Simulation summary

Compound; Symmetry; System; observed; Functional; Remark; Surface energy γ [J/m^2]
LuBa2Cu3O6 (1 0 1) surface; P4/mmm, tetragonal; 3.6 Å film; -; SevenNet-0 (machine-learned potential); -; 0.65
CoCrSi2 (0 0 1) surface; P2_1, monoclinic; 13.7 Å film; -; GGA-PBE; -; 2.10
LiPd (11-20) surface; P-6m2, hexagonal; 5.5 Å film; -; LDA (VWN); doubtful: it includes the strain energy of another functional's geometry; 1.55
rock-salt titanium monocarbide (0 0 1) surface; -; 8.6 Å film; TiC (Fm-3m): mean surface energy 1.19 J/m² (face); MEAM (force field); -; 2.97
gallium(III) phosphide (0001) surface; R-3m, rhombohedral; 12.6 Å film; GaP (zinc-blende, F-43m): surface energy 1.9 J/m² ((110) face); r²SCAN+D3(BJ); doubtful: it includes the strain energy of another functional's geometry; 1.88
rock-salt magnesium selenide (0 0 1) surface; Fm-3m, cubic; 10.9 Å film; -; r²SCAN; -; 0.39
HfTiSi4; Amm2; (010) surface, 3.6 Å film; -; AM05; doubtful: it includes the strain energy of another functional's geometry; 2.35
Ni3Sn2Sb2 (0 0 1) surface; C2/m, monoclinic; 15.1 Å film; -; vdW-DF-cx; doubtful: it includes the strain energy of another functional's geometry; 1.08
δ′-niobium mononitride (10-10) surface; -; 7.7 Å film; -; GGA-PBE; -; 2.20
CoNiSi4; P4/mmm; (101) surface, 9.2 Å film; -; GGA-PBE; doubtful: it includes the strain energy of another functional's geometry; 1.25
sodium thallide (0 0 1) surface; Fd-3m, cubic; 11.2 Å film; -; PBE+D3(BJ); doubtful: it includes the strain energy of another functional's geometry; 0.53
FeB-type titanium monosilicide (0 0 1) surface; Pnma, orthorhombic; 4.9 Å film; -; GGA-PBE; doubtful: it includes the strain energy of another functional's geometry; 2.34
B2 IrAl (1 1 0) surface; -; 10.5 Å film; -; MACE-MPA-0 (machine-learned potential); -; 1.87
aluminum (3 1 1) surface; -; 3.6 Å film; Al (fcc, Fm-3m): mean surface energy 1.169 J/m² (polycrystal, ultrasonic measurement); GGA-PBEsol; -; 1.23
ferroelectric lithium tantalate (11-20) surface; -; 10.3 Å film; -; GGA-PBE; doubtful: it includes the strain energy of another functional's geometry; 1.12
Pt3Se2Te4 (0 1 0) surface; Cm, monoclinic; 6.0 Å film; -; GGA-PBE; -; 0.65
HfNbCrN3 (11-20) surface; P3m1, trigonal; 9.5 Å film; -; r²SCAN; doubtful: it includes the strain energy of another functional's geometry; 2.45
RuNi; R-3m; (10-10) surface, 3.7 Å film; -; GGA-PBEsol; -; 3.00
TiCr2Si6 (0 0 1) surface; C222, orthorhombic; 12.7 Å film; -; LDA; doubtful: it includes the strain energy of another functional's geometry; 2.35
rutile-type PdF2; P42/mnm; (001) surface, 8.7 Å film; -; GGA-PBEsol; -; 0.60
Ag2GaSn; P-6m2; (11-20) surface, 8.1 Å film; -; r²SCAN; doubtful: it includes the strain energy of another functional's geometry; 0.38
MoCrAl (1 1 0) surface; I4mm, tetragonal; 4.4 Å film; -; SevenNet-l3i5 (machine-learned potential); -; 1.94
CaMg (1 0 0) surface; Cmmm, orthorhombic; 5.9 Å film; -; MEAM (force field); -; 0.62
IrSn4 (1 1 0) surface; Ccce, orthorhombic; 8.5 Å film; -; PET-OMAD-S (machine-learned potential); -; 0.85
Sc4AlN5 (1 1 0) surface; I4/mmm, tetragonal; 6.7 Å film; -; PET-MAD-S 1.6 (machine-learned potential); -; 1.33
ZrPtSi (1 1 0) surface; F-43m, cubic; 6.5 Å film; -; PET-OMAD-S (machine-learned potential); -; 2.06
β1-Cu3Al (1 1 0) surface; -; 4.1 Å film; -; r²SCAN; doubtful: it includes the strain energy of another functional's geometry; 1.58
gallium(III) nitride (10-10) surface; -; 8.3 Å film; -; vdW-DF2; doubtful: it includes the strain energy of another functional's geometry; 1.67
gadolinium monoxide (1 1 0) surface; F-43m, cubic; 5.7 Å film; -; r²SCAN; "not the ground state; doubtful: it includes the strain energy of another functional's geometry"; 0.73
CoNiGeSi (1 0 0) surface; P2_1, monoclinic; 4.6 Å film; -; r²SCAN+rVV10; doubtful: it includes the strain energy of another functional's geometry; 1.35
CdHgSeTe (11-20) surface; P3m1, trigonal; 8.8 Å film; -; PET-OMat-S (machine-learned potential); -; 0.11
Al2PAs (11-20) surface; P3m1, trigonal; 7.9 Å film; -; LDA; doubtful: it includes the strain energy of another functional's geometry; 0.89